{"formula": "Cu₄Ge₂HgSe₆Te₂Zn", "sg": "Amm2", "xc": "PET-OMat-S (machine-learned potential)", "G_VRH [GPa]": 20.83, "E_VRH [GPa]": 55.32, "highest Gamma-point phonon wavenumber of the calculated cell [cm-1]": 249.0, "ΔE_mix vs. Amm2 Cu₂HgGeSe₃Te and Amm2 Cu₂ZnGeSe₃Te [meV/atom]": 9.277, "VRH Poisson's ratio": 0.328, "isotropic aggregate VP [km/s]": 3.723}